Simulation summary

According to GGA-PBE, S3 Se5 Ti2 W2 (Pm) has a near-Fermi-level density of states (DOS, window half-width ≈ 0.4 eV) of 0.554 states/eV per atom.

At the vdW-DF2 level, C1 Hf1 N4 Zr4 (R3m) (-3% biaxial strain parallel to (0001)) shows a near-Fermi-level density of states (DOS, window half-width ≈ 0.2 eV) of 0.306 states/eV per atom.